DFT results

Crystal  System  Method  Remark  Mean on-site electrostatic potential of layer 5 with respect to that of layer 4 (layers labeled from the bottom) [mV]  Δne transferred upwards from layer 4 to layer 5 [×10¹² cm⁻²]
5-layer stack of BN in Ab Bc Ab Ba Cb stacking  site letters run upward through the stack, cations lowercase and anions uppercase  r2SCAN+rVV10  not checked against measurements  -142.5  3.29
5L-WS2 in the AbA/BaB/AcA/CbC/BcB stacking configuration  site letters run upward through the stack, cations lowercase and anions uppercase  r2SCAN+rVV10  not checked against measurements  -7.5  0.05